Computed values

r2SCAN+rVV10//rev-vdW-DF2 run on CH₂OH adsorbate on Ir(211) precovered with ethylcyclopentadienyl at an areal density of 1.6 nm⁻², lateral cell area: 1.82 nm² (remark: the same calculation in rev-vdW-DF2 missed its lab check on clean surfaces; an adsorbed state may be short-lived; the clean surface's cell may differ in width) finished: ΔE_ads relative to the clean surface (positive = weaker adsorption) = 0.24 eV
r2SCAN run on cubic AsGa, F-on-As substitution (F_As), charge +2, C2v symmetry, atom: the defect's F, with 2 Ga as neighbours finished: Ga–F–Ga bond angle = 136 degrees
HISS run on cubic O₃Y₂, Fe-on-Y substitution (Fe_Y), yttrium site having 6 oxygen neighbours, mean distance 2.28 Å, excess of spin-up over spin-down worth 3 μB at charge +2 and 4 μB at charge +1 (remark: such values missed their lab check) finished: emission bandwidth at 0 K for electron capture by a center of charge +2 = 0.63 eV
rev-vdW-DF2 run on transition state for diffusion of O into the Si/Ti-terminated C54-TiSi2(131) surface, axes a < b < c, the most weakly bound atom of an adsorbed layer of 9.5 O atoms/nm² (7 per cell), with the others left on the surface, between its most stable site on the surface and that up to 2.15 Å deep finished: z(O) − z(top atoms of clean surface) = -0.10 Å, O–Si NN distance = 1.73 Å, O–Ti NN distance = 2.24 Å, r(O···O) to the closest other O in the layer = 2.39 Å, Bader charge on O = -1.56 e
r2SCAN run on 2H-MoS₂ (P6₃/mmc), Se-O pair (Se_S–O_S), 2H polytype, at the measured lattice, charge 0, C1 symmetry, local vibrational mode: the 3rd highest of 4 (remark: may lie within the host's longitudinal optical band) finished: KE(defect O)/KE(mode) = 0.86, fraction of the mode's kinetic energy on a Mo atom 2.07 Å from the defect's O atom = 0.05, fraction of the mode's kinetic energy on a Mo atom 2.06 Å from the defect's O atom (larger fraction of 2 such atoms) = 0.03, fraction of the mode's kinetic energy on a Mo atom 2.06 Å from the defect's O atom (smaller fraction of 2 such atoms) = 0.03, angle of the mode eigenvector to the crystallographic c axis at the defect's oxygen atom = 88 degrees
r2SCAN run on amorphous InGaZnO_x (In/Ga/Zn molar ratio 3/2/1), 12 Zn atoms, non-defective cell, melt-quench realization 7 (remark: such values missed their lab check; a learned potential made the glass) finished: site-averaged absolute value of C_Q for ⁶⁷Zn (all Zn sites) = 21.2 MHz, mean absolute ⁶⁷Zn quadrupolar coupling constant C_Q over the 10 sites coordinated by 4 O atoms = 21.4 MHz
r2SCAN with HSE06 band edges run on tetragonal GeO2, Gd-on-Ge substitution (remark: a further charge may be stable; this method missed its lab check) finished: q_max (stable charge states) = 0.00 e, lowest thermodynamically stable charge state = -1 e
rev-vdW-DF2 run on Rh(MeCp)(chd) adsorbed on Rh(211) precovered with 7.3 CO per nm², 1.78 nm² cell, chd: 1,3-cyclohexadiene (remark: this method missed its lab check on clean surfaces; an adsorbate's ring lies on the surface, and has nearly left its metal) finished: ΔE_ads relative to the clean surface (positive = weaker adsorption) = 0.76 eV
r2SCAN run on Pmc21 MgZnO₂ doped with 1.3×10^21 cm^-3 Ce on Zn sites (6.25% substitution), ordered alloy phase, periodic dopants in the neutral charge state, undoped r2SCAN lattice vectors, spin-orbit effects omitted (remark: not checked against measurements; dopant states pin the Fermi level, so the carrier count is an estimate) finished: mean energy of the lowest majority-spin Ce f level in the conduction band (above the valence band edge) = 3.33 eV, bottom of the lowest majority-spin Ce f level in the conduction band (above the valence band edge) = 3.29 eV, top of the lowest majority-spin Ce f level in the conduction band (above the valence band edge) = 3.41 eV, filling of the lowest majority-spin Ce f level in the conduction band = 100 %, share on Ce of the lowest majority-spin Ce f level in the conduction band = 88 %
ωB97X-D3(BJ) run on precursor complex in the gas-phase ligand metathesis of PtF₆ with SiH₂Cl₂ giving PtClF₅ and SiH₂ClF, on the triplet surface finished: d(Si–F) for the bond formed by the reaction = 1.71 Å, MBO(Si–F) for the bond formed during the reaction = 0.74
r2SCAN run on Ga-on-Hf substitutional defect near the amorphous HfO₂/amorphous InGaZn₄O₇ heterointerface, 1.2 Å into the amorphous HfO2 from interface 2, at a site bonded to 6 O, Fermi level at the VBM of amorphous InGaZn4O7, against α-Ga and hcp Hf (remark: one site in one model; not checked against measurements) finished: E^f (q = 0) = 6.68 eV
LAK on r2SCAN geometries run on amorphous InGaO_x (In/Ga = 1/2), In atom (bonded to 5 O; 3.00 Å from the defect) at an O vacancy (charge +2; the missing O was bonded to 2 In and 1 Ga; nearest metals Ga at 2.0 Å, In at 2.1 Å, In at 2.5 Å, In at 3.0 Å and In at 3.2 Å) (remark: such values missed their lab check, which had only other elements; a learned potential made the glass) finished: ¹¹⁵In quadrupolar coupling constant C_Q = -121 MHz